DFT results

AlZn<sub>8</sub> (R-3m) by DFT (r2SCAN) → density 6.97 g/cm³, energy above competing phases 20 meV/atom, cohesive energy 1.69 eV/atom, states at Fermi level 0.21 per eV per atom
GaZn<sub>2</sub>LiO<sub>4</sub> (Pc) by DFT (r2SCAN) → density 5.02 g/cm³, energy above competing phases 2 meV/atom, cohesive energy 4.27 eV/atom
AlMg<sub>2</sub>Y<sub>3</sub> (P-3m1) by DFT-PBEsol → density 3.79 g/cm³, states at Fermi level 0.99 per eV per atom
HfGaSrN<sub>3</sub> (Cmcm) by r2SCAN+rVV10 → density 7.42 g/cm³, cohesive energy 5.51 eV/atom
CdPtCa<sub>2</sub> (Fm-3m) by DFT (r2SCAN) → density 6.84 g/cm³, energy above competing phases 107 meV/atom, cohesive energy 3.33 eV/atom, states at Fermi level 0.67 per eV per atom
TcIr2 (P2/m) by DFT (r2SCAN) → density 18.87 g/cm³, energy above competing phases 57 meV/atom, cohesive energy 7.03 eV/atom, states at Fermi level 0.85 per eV per atom
Sr4GeS5 (P21/m) by DFT (r2SCAN) → density 3.46 g/cm³, energy above competing phases 32 meV/atom, cohesive energy 4.60 eV/atom
Mn<sub>3</sub>As<sub>2</sub> (Amm2) by DFT (r2SCAN) → density 6.00 g/cm³, cohesive energy 3.36 eV/atom, states at Fermi level 0.08 per eV per atom
half-Heusler BiPdZr by DFT (r2SCAN) → density 9.80 g/cm³, energy above competing phases 123 meV/atom, cohesive energy 4.50 eV/atom, states at Fermi level 0.71 per eV per atom
Sc<sub>2</sub>ON (R-3m) by DFT (r2SCAN) → density 4.46 g/cm³, energy above competing phases -8 meV/atom, cohesive energy 6.69 eV/atom, states at Fermi level 0.27 per eV per atom
InYO<sub>3</sub> (R-3) by DFT (r2SCAN) → density 6.13 g/cm³, cohesive energy 5.82 eV/atom
Fe<sub>8</sub>Zr<sub>3</sub>Sc (R3m) by DFT (r2SCAN) → density 7.15 g/cm³, energy above competing phases -1 meV/atom, cohesive energy 5.07 eV/atom, states at Fermi level 0.52 per eV per atom
AlBeCuTe<sub>3</sub> (I-42d) by DFT (r2SCAN) → density 5.17 g/cm³, energy above competing phases 17 meV/atom, cohesive energy 3.44 eV/atom
GeBrF (Aem2) by r2SCAN+D4 → density 4.09 g/cm³
Pd<sub>3</sub>Y<sub>2</sub>Ge<sub>4</sub> (Cmcm), non-spin-polarized by DFT (r2SCAN) → density 7.71 g/cm³, cohesive energy 4.79 eV/atom, states at Fermi level 0.393 per eV per atom
ScBeF<sub>5</sub> (I-4) by DFT (r2SCAN) → density 2.91 g/cm³, energy above competing phases 5 meV/atom, cohesive energy 5.67 eV/atom
VLi<sub>2</sub>O<sub>3</sub> (C2/c) by r2SCAN+U → density 3.12 g/cm³, energy above competing phases 12 meV/atom
PtSn2 (Pnnm) by DFT (r2SCAN) → density 10.16 g/cm³, cohesive energy 4.48 eV/atom, states at Fermi level 0.49 per eV per atom
ScFeCoSi2 (I-4m2) by DFT (r2SCAN) → density 5.29 g/cm³, energy above competing phases 51 meV/atom, cohesive energy 5.14 eV/atom, states at Fermi level 0.43 per eV per atom
Pb3Ti3O6(BO3)2 (P31m) by DFT (r2SCAN) → density 6.40 g/cm³, energy above competing phases 51 meV/atom, cohesive energy 5.97 eV/atom
InOCl (Pmmn) by r2SCAN+rVV10 → density 4.75 g/cm³, energy above competing phases -5 meV/atom, cohesive energy 3.98 eV/atom [expt.: density = 4.64 g/cm³]
NaCl-type CuCl by DFT (r2SCAN) → density 5.00 g/cm³, energy above competing phases 198 meV/atom [expt.: CuCl (cubic, F-43m): density = 4.14 g/cm³ (298 K)]
LiIrBeAl (F-43m) by DFT (r2SCAN) → density 8.08 g/cm³, energy above competing phases 84 meV/atom, cohesive energy 4.57 eV/atom, states at Fermi level 0.29 per eV per atom
IrP<sub>2</sub> (Pa-3) by DFT (r2SCAN) → density 9.16 g/cm³, energy above competing phases 222 meV/atom, cohesive energy 5.24 eV/atom, states at Fermi level 0.82 per eV per atom [expt.: IrP2 (P21/c): density = 9.32 g/cm³ (300 K)]